Computed values

nitrogen dangling bond with three Ga neighbours plus an added F atom, near the interface of SiO2 grown on the polar faces of Al0.25Ga0.75N, in the Al0.25Ga0.75N, 1.1 Å away from interface 2 with SiO2, nitrogen face (000-1) by HSE06 (remark: one site in one model; the site was built around H, so may be tight; a lower structure may be missing; a nearby site is lower; a lower state of another sort isn't counted; not checked against measurements) → Eb(F) at constant q = 0 (vs. free F atom, Eb > 0 means bound) 1.47 eV
near-interface V_O–F defect in the o-Hf0.5Zr0.5O2(100)/a-SiO2 stack, a-SiO2 side of interface 1, d = 5.7 Å by HISS (remark: one site in one model; not checked against measurements) → Eb(F) at constant q = 0 (vs. free F atom, Eb > 0 means bound) 4.63 eV, binding energy (positive if bound) relative to a free F atom (Fermi level at the CBM of orthorhombic Hf0.5Zr0.5O2) 5.03 eV
As vacancy with added F near the Al2O3/Ga-terminated GaAs(001) interface, 1.7 Å from interface 1 into the GaAs, whose upper (001) face is cation-terminated and abuts Al2O3 by r2SCAN (remark: one site in one model; the defect moves or rebonds away from this site; includes a wider rearrangement of the stack; its depth differs with its charge; not checked against measurements) → Eb(F) at constant q = 0 (vs. free F atom, Eb > 0 means bound) 5.46 eV, Eb(F) at constant q = -2 (vs. free F atom, Eb > 0 means bound) 5.43 eV, fluorine binding energy referenced to the isolated atom in the n-type limit (Fermi energy at the CBM of GaAs, positive if favorable) 5.11 eV
an N dangling bond (backed by three Ga) with added F near the interface of Al2SiO5 on GaN(0001), 1.2 Å into the GaN from interface 2, the N face, (000-1), of GaN against Al2SiO5 by HISS (remark: one site in one model; the site was built around H, so may be tight; a lower structure may be missing; the passivant doesn't stay bonded at the defect; the defect moves or rebonds away from this site; its depth differs with its charge; not checked against measurements) → Eb(F) at constant q = -1 (vs. free F atom, Eb > 0 means bound) 3.86 eV, F binding energy relative to the gas-phase atom (positive when bound, EF midway between the VBM and CBM of GaN) 3.86 eV, fluorine binding energy referenced to the isolated atom in the n-type limit (Fermi energy at the CBM of GaN, positive if favorable) 5.55 eV
an N dangling bond (backed by three Ga) with added F near the interface of SiO2 on the polar faces of GaN, 1.1 Å into the GaN from interface 2, the N face, (000-1), of GaN against SiO2 by HSE06 (remark: one site in one model; the site was built around H, so may be tight; a lower structure may be missing; not checked against measurements) → Eb(F) at constant q = 0 (vs. free F atom, Eb > 0 means bound) 2.22 eV, energy released on binding a free F atom when EF lies at the top of the GaN valence band 2.22 eV, F binding energy relative to the gas-phase atom (positive when bound, EF midway between the VBM and CBM of GaN) 2.22 eV
•N≡Si2Ga dangling bond with an added F, near the interface of Si3N4 on polar-face Al0.25Ga0.75N, 1.1 Å inside a-Si3N4, from interface 1, the metal face (0001) of Al0.25Ga0.75N against Si3N4 by HISS (remark: one site in one model; the site was built around H, so may be tight; a lower structure may be missing; the passivant also bonds to other atoms; not checked against measurements) → energy released on binding a free F atom when EF lies at the top of the Al0.25Ga0.75N valence band 0.93 eV
N_O-F complex near the a-SiO2/a-InGaZnO4 interface, a-InGaZnO4 side of interface 1, d = 3.0 Å by HSE06 (remark: one site in one model; includes a wider rearrangement of the stack; an unsure charge correction; its depth differs with its charge; not checked against measurements) → binding energy of F relative to a free F atom (positive if bound), Fermi level at midgap of amorphous InGaZnO4 3.05 eV
arsenic dangling bond with three Ga neighbours plus an added F atom, near the interface of a HfO2 on GaAs(110) stack, d = 1.1 Å from interface 2 into GaAs, lower GaAs(110)/HfO2 interface by HSE06 (remark: one site in one model; the site was built around H, so may be tight; a lower structure may be missing; the passivant also bonds to other atoms; a nearby site is lower; a lower state of another sort isn't counted; not checked against measurements) → Eb(F) at constant q = 0 (vs. free F atom, Eb > 0 means bound) 3.02 eV